Relaxed structures from a DFT study of interstitial Ni at the Ga core of the perfect 60° dislocation in GaP (F-43m)

They can include metastable forms and reference structures, such as a clean host or a free molecule. Learned potentials proposed many of the starting structures, and made any amorphous part.

The defect in the dipole's cell (Ga288NiP288, charge +2), relaxed in r2SCAN:
577
Lattice="18.2202 -18.9769 -0.8794 21.7806 18.9769 0.4988 0 0 15.4207" pbc="T T T"
P 23.786 -0.415 -0.216
P 22.085 -3.561 -0.003
Ga 17.61 -2.761 -0.017
Ga 24.295 -2.75 0.001
Ni 30.255 -0.944 0
P 20.055 -6.716 0.136
Ga 22.271 -5.926 0.123
P 15.46 -3.601 0.06
P 29.089 -2.996 0.105
P 19.86 -16.201 0.185
Ga 15.538 -15.405 0.234
Ga 22.139 -15.388 0.185
P 22.302 -13.018 0.217
Ga 17.873 -12.242 0.236
Ga 24.572 -12.245 0.242
P 17.905 -9.882 0.233
P 24.631 -9.847 0.218
Ga 20.118 -9.081 0.198
P 26.903 -6.575 0.189
Ga 15.631 -5.957 0.191
Ga 29.168 -5.612 0.24
P 15.663 -13.054 0.284
Ga 13.527 -9.157 0.331
Ga 26.888 -9.018 0.26
P 13.477 -6.83 0.31
Ga 11.194 -2.972 0.306
P 10.694 -0.701 0.319
P 11.325 -9.913 0.467
Ga 31.898 -2.62 0.495
Ga 9.101 -6.148 0.577
P 38.906 -0.417 0.623
Ga 34.729 0.464 0.627
P 6.883 -6.799 0.682
P 9.102 -3.853 0.699
P 32.466 -0.315 0.749
Ga 4.989 -2.752 0.835
P 35.1 2.79 0.8
Ga 33.111 6.75 0.918
Ga 1.175 0.431 0.992
Ga 30.865 3.796 0.987
P 30.886 6.091 1.02
P 5.536 -0.429 1.051
Ga 7.879 0.314 1.106
P 8.489 2.639 1.144
P 28.732 2.946 1.143
Ga 28.665 9.859 1.116
P 10.88 5.787 1.241
Ga 26.503 6.775 1.199
P 13.132 9.107 1.244
P 26.464 9.107 1.213
Ga 10.901 3.333 1.268
P 24.331 5.949 1.316
Ga 13.124 6.681 1.301
P 19.874 9.081 1.337
Ga 15.394 9.884 1.313
Ga 22.091 9.884 1.31
P 22.151 12.246 1.334
P 15.461 12.273 1.314
Ga 24.367 13.057 1.291
P 15.609 2.733 1.441
Ga 24.458 3.601 1.379
P 17.689 5.919 1.376
Ga 19.911 6.715 1.369
Ga 17.733 13.037 1.352
P 17.936 15.406 1.41
P 24.546 15.417 1.37
Ga 20.219 16.217 1.41
Ga 29.152 0.669 1.546
P 22.305 2.757 1.47
Ga 17.832 3.55 1.462
P 13.822 -0.51 1.597
Ga 15.993 0.376 1.632
P 20.503 -0.416 1.696
P 27.079 -0.295 1.74
Ga 22.671 0.411 1.686
P 18.747 -3.57 1.929
Ga 20.932 -2.762 1.902
P 25.525 -3.5 1.975
Ga 14.363 -2.817 1.981
Ga 27.745 -2.586 2.008
Ga 18.795 -15.398 2.123
Ga 21.191 -12.232 2.145
P 21.24 -9.863 2.13
Ga 23.478 -9.072 2.133
P 16.743 -6.746 2.116
P 23.439 -6.695 2.066
Ga 18.932 -5.931 2.058
Ga 25.674 -5.873 2.092
P 16.556 -16.227 2.155
P 18.955 -13.035 2.16
Ga 14.599 -12.269 2.228
P 14.621 -9.933 2.241
P 27.997 -9.885 2.207
Ga 16.808 -9.102 2.167
P 30.267 -6.556 2.202
P 12.294 -3.8 2.174
Ga 12.383 -6.119 2.253
Ga 10.222 -9.192 2.419
Ga 32.571 -5.888 2.361
P 10.198 -6.884 2.472
P 32.777 -3.509 2.459
Ga 35.109 -2.748 2.477
Ga 5.843 -5.988 2.633
P 35.616 -0.412 2.585
Ga 37.897 0.407 2.574
Ga 31.354 0.653 2.611
P 5.938 -3.641 2.736
Ga 8.152 -3.004 2.68
Ga 34.085 3.623 2.748
P 34.17 5.953 2.821
P 2.187 -0.396 2.917
Ga 4.445 0.442 2.921
P 31.88 2.933 2.859
P 4.999 2.77 2.992
Ga 7.339 3.512 3.038
Ga 29.792 6.813 2.973
P 29.769 9.122 3.022
Ga 27.652 3.714 3.083
P 7.46 5.901 3.06
P 27.606 6.035 3.111
Ga 9.742 6.658 3.133
Ga 12.005 9.968 3.139
P 8.764 -0.737 3.158
Ga 23.228 6.737 3.248
P 23.184 9.091 3.23
Ga 25.381 9.894 3.156
P 25.415 12.24 3.202
P 12.154 2.616 3.266
P 25.548 2.824 3.327
Ga 14.412 3.511 3.334
P 14.296 5.898 3.253
P 21.034 5.926 3.301
Ga 16.543 6.703 3.29
P 16.519 9.083 3.25
Ga 18.762 9.869 3.265
P 18.828 12.24 3.278
Ga 21.068 13.04 3.27
P 21.263 15.404 3.331
Ga 23.502 16.236 3.302
P 18.994 2.756 3.411
Ga 21.185 3.567 3.384
Ga 12.722 0.304 3.492
P 17.185 -0.422 3.589
Ga 19.362 0.404 3.588
Ga 25.954 0.515 3.615
P 23.828 -0.399 3.652
Ga 17.631 -2.764 3.839
P 15.485 -3.614 3.911
P 22.101 -3.555 3.861
Ga 24.314 -2.74 3.866
P 19.859 -16.203 4.046
Ga 22.136 -15.393 4.047
P 20.062 -6.716 3.996
P 26.875 -6.627 4.044
Ga 15.644 -5.971 4.046
Ga 22.279 -5.922 3.98
P 29.146 -3.265 4.001
Ga 15.506 -15.423 4.093
P 15.653 -13.067 4.149
P 22.297 -13.024 4.075
Ga 24.563 -12.252 4.1
Ga 17.865 -12.249 4.094
P 17.904 -9.887 4.093
P 24.618 -9.86 4.073
Ga 20.119 -9.082 4.056
Ga 26.872 -9.046 4.115
Ga 29.126 -5.72 4.106
Ga 11.239 -3.212 4.137
Ga 13.538 -9.181 4.184
P 13.496 -6.86 4.159
P 10.775 -0.902 4.18
P 11.329 -9.915 4.326
Ga 31.604 -2.62 4.33
Ga 9.098 -6.199 4.433
P 6.874 -6.815 4.537
P 38.92 -0.42 4.493
P 32.229 -0.305 4.54
Ga 34.553 0.427 4.506
P 9.09 -3.905 4.557
Ga 4.952 -2.756 4.666
P 35.062 2.756 4.654
Ga 30.9 3.792 4.823
Ga 33.116 6.748 4.772
P 5.431 -0.411 4.851
Ga 1.189 0.429 4.868
Ga 7.681 0.372 4.909
P 30.894 6.09 4.874
P 8.447 2.653 4.979
P 28.743 3 5.001
Ga 28.661 9.846 4.971
Ga 10.882 3.36 5.13
P 10.869 5.801 5.091
Ga 26.498 6.783 5.054
P 13.127 9.111 5.092
P 26.458 9.108 5.07
Ga 24.361 13.05 5.145
Ga 24.45 3.609 5.247
P 17.693 5.924 5.232
P 24.328 5.954 5.177
Ga 13.123 6.685 5.152
Ga 19.915 6.717 5.225
P 19.875 9.082 5.193
Ga 15.392 9.883 5.169
Ga 22.093 9.883 5.165
P 22.146 12.244 5.189
P 15.459 12.271 5.174
Ga 17.732 13.037 5.21
P 24.519 15.414 5.216
P 15.622 2.741 5.3
P 22.302 2.758 5.329
Ga 17.845 3.558 5.317
P 17.946 15.405 5.279
Ga 20.225 16.214 5.277
P 13.902 -0.499 5.463
Ga 16.063 0.394 5.486
Ga 22.679 0.412 5.537
P 20.508 -0.414 5.555
P 27.144 -0.327 5.573
P 18.751 -3.569 5.792
P 25.563 -3.498 5.829
Ga 14.398 -2.832 5.825
Ga 20.937 -2.761 5.761
Ga 29.061 0.868 5.835
P 23.442 -6.694 5.925
Ga 18.935 -5.93 5.917
Ga 25.678 -5.879 5.949
Ga 27.821 -2.639 5.875
P 16.545 -16.233 6.009
Ga 18.787 -15.401 5.979
P 18.952 -13.038 6.017
Ga 21.189 -12.234 6.003
P 21.24 -9.864 5.988
Ga 16.809 -9.101 6.027
Ga 23.478 -9.074 5.991
P 16.745 -6.744 5.979
P 12.362 -3.88 6.024
Ga 14.6 -12.258 6.093
P 14.618 -9.92 6.115
P 27.993 -9.893 6.063
P 30.261 -6.594 6.064
Ga 12.414 -6.186 6.116
Ga 32.555 -5.876 6.209
Ga 10.223 -9.193 6.281
P 10.209 -6.883 6.334
P 32.714 -3.491 6.257
Ga 35.066 -2.749 6.318
P 35.582 -0.416 6.419
Ga 37.87 0.403 6.419
Ga 5.825 -6.007 6.483
Ga 8.054 -3.015 6.484
P 10.68 -0.852 6.505
Ga 31.357 0.68 6.527
P 5.87 -3.663 6.57
Ga 34.099 3.634 6.604
P 31.899 2.952 6.72
P 34.175 5.962 6.681
P 8.547 -0.699 6.789
P 2.223 -0.398 6.791
Ga 4.499 0.434 6.825
Ga 29.801 6.814 6.827
P 5.006 2.769 6.856
Ga 7.34 3.512 6.901
Ga 27.646 3.757 6.947
P 7.458 5.899 6.918
P 29.771 9.125 6.879
P 27.605 6.064 6.974
Ga 9.739 6.659 6.996
Ga 25.381 9.879 7.021
Ga 12.005 9.951 7.003
P 12.156 2.678 7.119
P 14.3 5.914 7.105
Ga 16.548 6.712 7.146
Ga 23.229 6.739 7.109
P 16.521 9.09 7.106
P 23.182 9.089 7.088
Ga 18.764 9.873 7.121
P 18.83 12.243 7.135
P 25.404 12.224 7.059
Ga 21.072 13.042 7.129
P 25.564 2.808 7.175
Ga 14.428 3.534 7.191
Ga 21.189 3.568 7.243
P 21.036 5.926 7.159
P 21.274 15.405 7.195
Ga 23.517 16.237 7.171
Ga 12.66 0.368 7.254
P 18.997 2.759 7.27
Ga 19.367 0.408 7.448
P 17.189 -0.417 7.455
P 23.835 -0.406 7.501
Ga 25.97 0.483 7.459
P 22.11 -3.556 7.715
Ga 17.623 -2.762 7.698
Ga 24.328 -2.747 7.717
Ga 22.279 -5.923 7.837
P 15.473 -3.604 7.781
Ga 11.172 -3.03 7.807
P 19.857 -16.205 7.9
Ga 22.136 -15.396 7.907
P 22.297 -13.027 7.931
P 24.618 -9.864 7.931
Ga 20.12 -9.083 7.913
P 20.062 -6.716 7.854
P 26.875 -6.632 7.903
Ga 15.64 -5.962 7.905
P 29.16 -3.277 7.881
Ga 15.509 -15.424 7.95
P 15.655 -13.066 8.008
Ga 24.564 -12.256 7.96
Ga 17.866 -12.249 7.952
P 17.905 -9.887 7.951
Ga 26.871 -9.051 7.973
Ga 29.129 -5.738 7.964
Ga 13.533 -9.158 8.063
P 13.486 -6.83 8.061
P 11.329 -9.91 8.187
Ga 31.624 -2.635 8.182
Ga 9.114 -6.115 8.274
P 38.907 -0.419 8.338
P 6.894 -6.779 8.387
P 9.08 -3.788 8.369
P 32.273 -0.32 8.4
Ga 34.577 0.421 8.362
Ga 4.994 -2.749 8.543
P 35.069 2.754 8.51
Ga 33.117 6.753 8.629
P 5.594 -0.422 8.721
Ga 1.185 0.426 8.72
Ga 30.901 3.798 8.677
P 30.894 6.095 8.734
Ga 7.933 0.363 8.809
P 8.502 2.679 8.831
Ga 28.675 9.872 8.83
P 28.745 2.995 8.853
Ga 26.515 6.773 8.937
P 26.475 9.109 8.938
Ga 10.913 3.393 9.012
P 10.878 5.82 8.95
P 24.339 5.954 9.033
Ga 13.132 6.692 9.015
P 13.131 9.11 8.953
P 19.877 9.083 9.048
Ga 15.391 9.892 9.024
Ga 22.094 9.885 9.023
P 22.154 12.247 9.045
P 15.452 12.282 9.023
Ga 24.37 13.058 9.003
Ga 24.469 3.608 9.1
P 17.692 5.924 9.086
Ga 19.914 6.718 9.08
Ga 17.727 13.041 9.063
P 17.922 15.41 9.121
P 24.551 15.42 9.078
Ga 20.211 16.216 9.128
P 13.788 -0.485 9.244
P 15.615 2.753 9.153
P 22.315 2.76 9.184
Ga 17.841 3.557 9.172
Ga 15.975 0.396 9.305
P 20.512 -0.412 9.406
P 27.141 -0.331 9.435
Ga 22.684 0.413 9.389
P 18.743 -3.566 9.645
Ga 20.93 -2.76 9.609
P 25.558 -3.501 9.687
Ga 14.323 -2.81 9.664
Ga 27.817 -2.643 9.738
Ga 29.07 0.852 9.665
Ga 18.792 -15.401 9.836
P 21.241 -9.866 9.844
Ga 23.479 -9.077 9.849
P 16.742 -6.74 9.835
P 23.441 -6.697 9.782
Ga 18.932 -5.928 9.772
Ga 25.677 -5.882 9.807
P 16.55 -16.233 9.865
P 18.955 -13.038 9.873
Ga 14.6 -12.256 9.949
Ga 21.192 -12.236 9.86
P 27.994 -9.892 9.922
Ga 16.808 -9.096 9.882
P 30.262 -6.595 9.925
P 12.203 -3.658 9.852
P 14.619 -9.918 9.975
Ga 12.351 -6.007 9.956
Ga 10.221 -9.16 10.127
Ga 32.556 -5.875 10.067
P 32.708 -3.489 10.128
P 10.193 -6.842 10.179
Ga 35.065 -2.753 10.177
Ga 5.849 -5.975 10.344
P 35.593 -0.419 10.278
Ga 37.883 0.402 10.277
Ga 31.363 0.688 10.347
P 5.947 -3.63 10.441
Ga 8.149 -2.954 10.383
Ga 34.102 3.637 10.454
P 34.175 5.964 10.536
P 2.256 -0.4 10.623
P 31.904 2.952 10.571
P 8.788 -0.694 10.727
Ga 4.548 0.419 10.657
P 5.022 2.761 10.704
Ga 29.803 6.817 10.688
P 29.773 9.132 10.736
Ga 7.359 3.5 10.763
P 7.466 5.891 10.773
Ga 27.695 3.676 10.863
P 27.627 6.009 10.852
Ga 9.744 6.661 10.859
P 23.188 9.092 10.942
Ga 25.384 9.901 10.872
Ga 12.007 9.95 10.862
P 25.422 12.246 10.913
P 12.174 2.65 10.961
P 25.569 2.816 11.037
Ga 14.414 3.532 11.047
P 14.302 5.916 10.966
P 21.035 5.926 11.011
Ga 16.547 6.713 11
Ga 23.229 6.737 10.963
P 16.523 9.09 10.957
Ga 18.765 9.874 10.974
P 18.835 12.243 10.983
Ga 21.076 13.043 10.98
P 21.284 15.406 11.036
Ga 23.528 16.239 11.019
Ga 12.633 0.293 11.116
P 18.992 2.759 11.121
Ga 21.185 3.566 11.094
P 17.149 -0.413 11.282
Ga 19.337 0.404 11.284
Ga 25.956 0.501 11.311
P 23.826 -0.404 11.351
Ga 17.593 -2.756 11.539
P 15.438 -3.595 11.615
P 22.089 -3.557 11.562
Ga 24.298 -2.747 11.559
P 19.87 -16.205 11.75
P 20.059 -6.716 11.708
Ga 22.275 -5.923 11.691
P 29.13 -3.273 11.749
Ga 15.515 -15.421 11.804
Ga 22.15 -15.403 11.756
P 22.303 -13.032 11.785
Ga 24.571 -12.264 11.815
Ga 17.868 -12.246 11.806
P 17.905 -9.884 11.805
P 24.621 -9.869 11.787
Ga 20.119 -9.081 11.767
Ga 26.872 -9.051 11.83
P 26.873 -6.631 11.76
Ga 15.621 -5.95 11.752
Ga 29.123 -5.728 11.817
P 10.687 -0.673 11.847
P 15.657 -13.066 11.86
Ga 13.512 -9.123 11.895
P 13.451 -6.783 11.873
Ga 11.19 -2.944 11.873
P 11.317 -9.905 12.032
Ga 9.1 -6.133 12.142
Ga 31.595 -2.636 12.053
P 6.884 -6.791 12.249
P 38.947 -0.423 12.178
P 32.254 -0.313 12.236
Ga 34.591 0.434 12.21
P 9.102 -3.838 12.261
Ga 4.996 -2.749 12.4
P 35.069 2.763 12.365
Ga 30.888 3.763 12.53
Ga 33.106 6.752 12.479
P 5.552 -0.428 12.6
Ga 7.886 0.328 12.645
Ga 1.223 0.424 12.559
P 30.885 6.067 12.59
P 8.496 2.652 12.695
Ga 28.666 9.868 12.684
P 28.805 2.797 12.771
Ga 10.909 3.357 12.844
P 10.88 5.804 12.805
Ga 26.501 6.785 12.77
P 13.13 9.115 12.815
P 26.465 9.114 12.782
P 17.693 5.926 12.941
P 24.332 5.948 12.885
Ga 13.126 6.691 12.872
Ga 19.914 6.719 12.935
P 19.877 9.085 12.902
Ga 15.395 9.885 12.876
Ga 22.094 9.887 12.876
P 22.155 12.249 12.899
P 15.465 12.271 12.869
Ga 17.738 13.035 12.914
Ga 24.371 13.06 12.858
P 24.551 15.421 12.932
P 15.617 2.747 13.007
P 22.301 2.757 13.036
Ga 17.837 3.559 13.027
Ga 24.456 3.598 12.961
P 17.954 15.402 12.959
Ga 20.236 16.214 12.972
P 13.856 -0.49 13.125
Ga 16.009 0.391 13.186
Ga 22.658 0.409 13.234
P 20.484 -0.415 13.252
P 27.079 -0.323 13.277
P 18.728 -3.565 13.489
P 25.5 -3.509 13.521
Ga 14.343 -2.805 13.537
Ga 20.917 -2.761 13.461
P 23.436 -6.7 13.635
Ga 18.923 -5.926 13.622
Ga 27.718 -2.623 13.566
P 16.561 -16.231 13.713
Ga 18.799 -15.398 13.682
P 18.958 -13.036 13.724
Ga 21.193 -12.233 13.709
P 21.241 -9.865 13.696
Ga 16.803 -9.092 13.731
Ga 23.479 -9.076 13.7
P 16.732 -6.736 13.68
Ga 25.668 -5.879 13.659
Ga 14.599 -12.247 13.792
P 14.61 -9.906 13.805
P 27.998 -9.888 13.779
P 30.271 -6.561 13.78
Ga 12.368 -6.057 13.831
P 12.26 -3.736 13.779
Ga 32.579 -5.892 13.912
P 32.777 -3.514 13.94
Ga 29.055 0.655 13.877
Ga 10.219 -9.173 13.986
P 10.196 -6.862 14.039
Ga 35.114 -2.759 14.011
P 35.641 -0.424 14.1
Ga 37.914 0.404 14.105
Ga 5.845 -5.976 14.202
Ga 8.149 -2.964 14.239
P 5.942 -3.632 14.303
Ga 31.609 0.7 14.254
Ga 34.116 3.646 14.315
P 31.902 2.979 14.447
P 34.173 5.971 14.387
P 2.237 -0.397 14.495
Ga 4.525 0.42 14.524
Ga 29.793 6.814 14.535
P 8.79 -0.701 14.624
P 5.017 2.76 14.566
Ga 7.359 3.486 14.616
Ga 27.675 3.711 14.648
P 7.469 5.884 14.633
P 29.77 9.126 14.587
P 27.609 6.03 14.671
Ga 9.748 6.653 14.711
Ga 25.382 9.897 14.725
Ga 12.005 9.965 14.723
P 12.167 2.628 14.808
P 14.3 5.905 14.819
Ga 23.227 6.738 14.815
P 16.522 9.088 14.814
P 23.185 9.092 14.796
Ga 18.764 9.872 14.83
P 18.834 12.243 14.842
P 25.419 12.243 14.769
Ga 21.075 13.044 14.836
P 25.566 2.799 14.884
Ga 14.407 3.518 14.896
P 21.034 5.925 14.867
Ga 16.544 6.708 14.856
P 21.28 15.407 14.897
Ga 23.527 16.239 14.877
Ga 12.621 0.269 14.953
P 18.989 2.756 14.978
Ga 21.18 3.565 14.951
P 17.165 -0.418 15.161
Ga 19.347 0.403 15.155
Ga 25.914 0.463 15.18
